Computed values

According to RPBE on r2SCAN geometries, ScAl [Pm-3m] has a heat of formation of -0.43 eV per atom.